DFT results

- α-cristobalite SiO<sub>2</sub>(101) with a single-silanol density of 4.9 nm⁻², reaction O-Si(OEt)3* + N2H4 → O-Si(OEt)2(NHNH2)* + EtOH (co-reactant's ligand exchange; following O-H* + Si(OEt)4 → O-Si(OEt)3* + EtOH; the grafted Si is bonded to one O of the surface), 1.63 nm² cell: HSE06-D3(BJ)//r2SCAN+rVV10 (remark: r2SCAN+rVV10 missed its lab check on barriers; a higher saddle may lie on the way) reaction barrier with respect to the adsorbed initial state 1.44 eV, saddle-point energy relative to the reactant asymptote 0.57 eV, reverse activation energy relative to the adsorbed products 0.63 eV, overall energy barrier including desorption (largest rise from any state to a subsequent one) 1.44 eV
- wurtzite gallium mononitride (P6<sub>3</sub>mc), indium–boron complex (In<sub>Ga</sub>–B<sub>Ga</sub>), charge +1, C1 symmetry, local vibrational mode: the 7th highest of 9, in a phonon gap: r²SCAN kinetic energy distribution (KED) fraction for the B atom in the defect 0.31, squared amplitude of the normalised mass-weighted eigenvector on one N atom at a distance of 1.51 Å from the defect B 0.19, squared amplitude of the normalised mass-weighted eigenvector on one N atom at a distance of 1.55 Å from the defect B 0.18, squared amplitude of the normalised mass-weighted eigenvector on one N atom at a distance of 1.52 Å from the defect B 0.13, angle of the mode eigenvector to the crystallographic c axis at the defect's boron atom 4 °